Computed values

rev-vdW-DF2 predicts that the Sb adatom on single-layer 1T-HfS2 (remark: the same calculation in r2SCAN+rVV10 missed its lab check on barriers) has a minimum activation energy for surface diffusion by hopping of 0.194 eV.
DD-r2SCAN + one-dimensional multiphonon theory with HSE06 coupling gives the complex formed by a N interstitial and a Ge substitutional on Ga in wurtzite gallium nitride (total spin moment of 1 μB in the +1 charge state and 0 μB in the 0 charge state) (remark: other routes probably dominate; such values missed their lab check badly, and real capture can be far faster) an electron trapping cross-section at room temperature, direct multiphonon mechanism, trap charge +1 before capture of 6e-19 cm².
r2SCAN+rVV10 gives one Kr atom in MgAl2O4 glass (at one cell's bottleneck, in a ring of 4 Al, 2 Mg and 6 O atoms, centred 1.55 Å from the nearest atom of the undisturbed glass, closest contact Kr to Al 2.59 Å, at the transition state) (remark: a learned potential made the glass; bonds of the glass change; a lower path may be missing) an atoms-in-molecules (AIM) charge on krypton of -0.05 e, a displacement of the most displaced atom of the amorphous host of 1.21 Å, a distortion energy of the glass matrix of 3.40 eV and a ΔE_strain remaining in the host after gas removal of 0.04 eV.
HSE06 ΔSCF on r2SCAN+rVV10 geometries gives an O atom (bonded to H and C, and to Ti of the surface) of intact adsorbed EtOH on anatase TiO2(001) hydroxylated to 4.7 terminal OH groups/nm² (surface coverage 0.78 nm⁻²) (remark: not checked against measurements; the real surface's full reconstruction is left out) an O 1s binding energy shift referenced to O bonded to H and C in gaseous ethanol of 0.51 eV.
r2SCAN+rVV10 gives zinc blende ZnO with Si on 2.08% of the cation sites and compensating vacancies on 2.08% of the cation sites (stress-free, one quasi-random Zn46SiO48 cell) (remark: not checked against measurements) a lattice parameter a of 4.532 Å.
TASK predicts that H interstitial near the amorphous HfO2/amorphous SiO2 interface (distance to interface 1 = 4.0 Å, in a-HfO2, CN(O) = 1 at q = +2, CN(Hf) = 3 at q = -1) (remark: one site in one model; the H stays a proton, with its electrons on the stack's own atoms; not converged with the cell's size; the same calculation in HSE06 missed its lab check) has a U_eff = E(q+1) + E(q−1) − 2E(q) at q = +1 of 5.92 eV.
PBEsol ΔSCF on HSE06 geometries gives a Si atom (bonded to 4 C at 1.86 to 1.91 Å; 3.6 Å from the defect's centre; 3.3 Å into the 4H-SiC from the interface at the Si face (0001) of 4H-SiC) at interstitial H (charge -1; 5.2 Å into the 4H-SiC from the interface at the Si face (0001) of 4H-SiC) in a stack of Al2O3 on 4H-SiC(0001) (remark: atoms' shifts narrowly missed their lab check; one small model of the interface; the frozen core made Si's shifts 12% too large in test molecules) a ΔEB(Si 2p) relative to the same atom in the defect-free system of -0.38 eV, a Si 2p initial-state shift referenced to the same atom without the defect of -0.38 eV and a final-state relaxation contribution to the Si 2p BE shift vs. the same atom with no defect of 0.00 eV.
DFT (r2SCAN) gives an In atom (bonded to 6 O; 2.80 Å from the defect) at interstitial H (charge -1; as a hydroxyl; nearest metals Ga at 2.3 Å, Zn at 2.6 Å, Ga at 2.6 Å, In at 2.8 Å and Zn at 2.9 Å) in In-Ga-Zn oxide (amorphous, 1:4:1 metal atomic ratio) (remark: not checked against measurements; a learned potential made the glass; metals trap two of the electrons, and in HSE06 such forms are almost never as stable as charge +1; includes a lasting rearrangement of the glass; without the cell's charged background, about 0.2 eV higher per unit of positive charge; with the core hole its sign may differ) an initial-state In 1s core-level shift (CLS) from the mean In binding energy in the defect-free film of -0.20 eV and an initial-state chemical shift of the In 1s XPS binding energy from the same atom's defect-free value of -0.04 eV.
DFT (r2SCAN) predicts that Nb migration by the vacancy mechanism in Ru2Al3 (space group I4/mmm) (starting from Nb on Ru's site and a vacancy of Ru, whose lowest pair has Nb moved to Al's site) has a Bader charge on Nb in the most stable configuration of 0.36 e, a μ(Nb) in the lowest-energy state of 0 Bohr magnetons, a ΔV_rel (ground state) of 6.9 Å^3, a d_min(Nb-Ru) in the lowest-energy configuration of 2.51 Å and a d_min(Nb-Al) in the lowest-energy configuration of 2.72 Å.
DD-RSH-CAM predicts that Co at an interstitial site in monoclinic arsenic selenide (As2Se3) (space group #12) (remark: a lower state may be missing; less sure for a partly filled d or f shell; this method missed its lab check) has a (0/2+) CTL above the VBM of 0.64 eV and a (0/2+) CTL below the CBM of 0.30 eV.
HSE06 ΔSCF gives a Si atom (bonded to 4 Si at 2.45 to 2.50 Å; 1.7 Å from the defect's centre; 3.4 Å into the Si from the interface) at a Si vacancy with added H (charge -1; 3.0 Å into the Si from the interface) in a stack of SiO2 on (001) silicon (model 3) (remark: atoms' shifts narrowly missed their lab check; one small model of the interface; atoms move off their sites; the frozen core made Si's shifts 12% too large in test molecules) a ΔEB(Si 2p) relative to the same atom in the defect-free system of -0.20 eV.
optB86b-vdW on r2SCAN geometries predicts that Cr at an interstitial site in hexagonal zirconium diboride (ZrB2) (space group #191) (remark: not checked against measurements; may not be converged with the cell's size; it pushes an atom of B off its site) has a heat of solution of Cr from bulk chromium of 9.26 eV.
harmonic transition-state theory on RPBE//rev-vdW-DF2 predicts that the reaction Ru(CH2CHCHCH2)(PhEt)* → Ru(cyclo[C(CHCH3)CHCHCHCHCH])(CH2CHCHCH2)* + H* on Ru(0001) precovered with 7.5 NH per nm² (1.59 nm² cell, PhEt: ethylbenzene) (remark: an adsorbate's ring lies on the surface, and has nearly left its metal; the layer has a lower arrangement that the search missed; may be too fast, as any rise to the separated fragments isn't counted; the reactant is unbound in this method, so this means little) has a log10 of the rate constant of the forward reaction in s⁻¹ at 200 °C of 5.3, a log10 of the rate constant of the forward reaction in s⁻¹ at 300 °C of 6.6 and a log10 of the rate constant of the forward reaction in s⁻¹ at 400 °C of 7.5.
DFT (r2SCAN) predicts that an added boron atom in amorphous Ti60Ni40 (in one cell, at the most stable site, with nearby atoms Ni 1.97, Ni 2.08, Ni 2.13, Ti 2.25, Ti 2.30, Ti 2.31, Ti 2.36, Ti 2.43 Å away) (remark: a learned potential made the glass) has a lowest of the three B vibrational frequencies with host atoms fixed of 461 cm^-1, a B vibrational frequency (host atoms fixed, middle of three modes) of 523 cm^-1 and a vibration frequency of the stiffest of the three boron modes in a static host of 614 cm^-1.
hybrid DFT (HSE06) gives the complex formed by Au on a lattice site and Al on a lattice site in diamond cubic silicon (space group #227) (charge 0, spin 1, about C3v symmetry, nucleus: Si with 3 Si at 2.34 to 2.36 Å and 1 Au at 2.42 Å, 2.42 Å from the atom with the most spin, mean of 3 alike) (remark: the ground state is unsure; the isotropic part lacks core polarization) a ²⁹Si principal hyperfine coupling constant (smallest in magnitude) of -19.6 MHz, a middle principal silicon-29 HFC value by magnitude of -20.2 MHz and a ²⁹Si principal hyperfine coupling constant of largest magnitude of -64.8 MHz.
DFT (r2SCAN) gives N-decorated O vacancy near the interface of amorphous SiO2 on amorphous InGaZnO4 (interface model 2) (at a depth of 6.6 Å in amorphous InGaZnO4 from interface 1) (remark: one site in one model; a metastable level in HSE06; the glass itself may hold the carrier; the defect moves or rebonds away from this site; includes a wider rearrangement of the stack; an unsure charge correction; the same calculation in HSE06 missed its lab check) an ε(+4/+3) − E_VBM, a-InGaZnO4 of 1.33 eV.
RPBE on r2SCAN geometries predicts that dissolved Mn in Pd2Si (space group P-62m) (rich limits set by the pure elements or spontaneous vacancies, ignoring other compounds) (remark: not checked against measurements) has an equilibrium Ea for interstitial diffusion from the ground-state site, Pd-rich of 4.02 eV and an equilibrium Ea for interstitial diffusion from the ground-state site, Si-rich of 3.51 eV.
binary-encounter-Bethe (BEB) theory on G0W0 levels//ωB97X-D3(BJ) predicts that gaseous Ru(NH2)3 (name: triamidoruthenium) (remark: not checked against measurements) has a Maxwellian electron-impact ionization rate coefficient at Te = 2 eV of 1.1e-15 m³/s, a Maxwellian electron-impact ionization rate coefficient at Te = 3 eV of 6.4e-15 m³/s, a Maxwellian electron-impact ionization rate coefficient at Te = 5 eV of 3.2e-14 m³/s and a Maxwellian electron-impact ionization rate coefficient at Te = 10 eV of 1.3e-13 m³/s.
DFT (r2SCAN) predicts that an H atom (of a hydroxyl; nearest O at 0.967 and 2.51 Å; its O has Ga at 1.90 Å (which has 4 O), Ga at 1.95 Å (5 O)) at interstitial H (charge +1; as a hydroxyl; nearest metals Ga at 2.4 Å, Ga at 2.5 Å, Zn at 2.9 Å, In at 3.1 Å and Ga at 3.2 Å) in amorphous In-Ga-Zn oxide (In:Ga:Zn = 1:2:1) (remark: such values missed their lab check, which had only other elements; a learned potential made the glass) has a ²H NMR quadrupolar coupling parameter C_Q of 0.295 MHz and a quadrupolar asymmetry parameter ηQ of 0.08.
PBEsol ΔSCF on r2SCAN+rVV10 geometries predicts that an N atom (in C7H12HfNO; bonded to 2 C and Hf, and to Hf of the surface) of the adsorbed product of the step O-Hf(C5H5)(NMe2)2* + H2O → O-Hf(C5H5)(NMe2)(OH)* + HNMe2 (earlier: HfCp(NMe2)3 binds at O-H and loses NMe2 as HNMe2) on hydroxylated m-HfO2(001) slab with 7.6 bridge-bonded OH per nm² of surface (surface coverage 0.95 nm⁻²) (remark: not checked against measurements; the product may have lower forms) has a N 1s CLS referenced to N bonded to 2 C and Hf in free CpHf(NMe2)3, average of 3 like atoms of -0.08 eV.
DFT (r2SCAN) predicts that F at the coincidence interface of Ir(111) with N-terminated wurtzite AlN(000-1) (one solute atom per 0.77 nm², matched at 4:3 surface cells, rotated by 30°, AlN strained by 1% and 1%) (remark: this method missed its lab check; an idealized interface, with no sites tried inside the AlN; a lower, rearranged form isn't counted; a lower, rearranged form on a fracture surface isn't counted; the fracture surfaces are metastable) has a ΔW_sep per solute atom (Rice-Wang), solute on the Ir fracture surface, negative for embrittlement of -1.68 eV and a change in work of separation per unit area (solute on the Ir fracture surface) of -0.35 J m⁻².
r2SCAN+rVV10 gives one H2 molecule in ZrSiO4 glass (at one cell's bottleneck, in a ring of 2 Zr, 3 Si and 5 O atoms, centred 1.96 Å from the nearest atom of the undisturbed glass, closest contact H to O 2.12 Å, at the transition state) (remark: a learned potential made the glass) an ω_harm of the guest (highest mode, fixed host) of 4300 cm^-1, a 2nd highest harmonic frequency of the guest (host atoms fixed) of 960 cm^-1, a 3rd highest harmonic frequency from the guest-only partial Hessian of 760 cm^-1, a 4th highest harmonic eigenfrequency of the guest with the glass immobilised of 670 cm^-1 and a 5th highest harmonic eigenfrequency of the guest with the glass immobilised of 580 cm^-1.
hybrid DFT (HSE06) gives an interfacial N dangling bond backed by two Ga and one Al, with H added, in Si3N4 on the polar faces of Al0.25Ga0.75N (1.0 Å from the Si3N4/N-face Al0.25Ga0.75N(000-1) interface (interface 2), on the Al0.25Ga0.75N side) (remark: one site in one model; the defect moves or rebonds away from this site; a lower structure may be missing; not checked against measurements) a ΔE_rxn for passivation at EF = (EC + EV)/2 of Al0.25Ga0.75N (molecular H2 reservoir, negative = exothermic) of -1.18 eV.
r2SCAN on rescaled RPBE geometries gives S migration by the interstitial mechanism in Co (space group Fm-3m) (ferromagnetic) (remark: not checked against measurements; this functional tends to overestimate metals' moments) an Em (3D diffusion, without ZPE) of 1.05 eV and a 3D diffusion barrier with RPBE zero-point correction of 1.03 eV.